Calculated properties

Within r²SCAN, Dy₃CuSiSe₇ in #173 is found to have a bulk modulus of 61 GPa.
beta-distrontium silicate was studied in r²SCAN, where its electron density of states mass equals 0.44 m_e, its effective density of conduction states at 300 K equals 7.4e+18 per cm³, its distance to the next conduction band equals 0.89 eV, its hole mass equals 5.2 m_e, its hole density of states mass equals 5.7 m_e and its effective density of valence states at 300 K equals 3.4e+20 per cm³.